crystal; space group; system; theory; calculated Eg^dir [eV]
O2Sr; Pnma, no. 62; under 10 GPa; HSE06; 6.223
CdHfO3; R-3, no. 148; -; QSGW; 5.634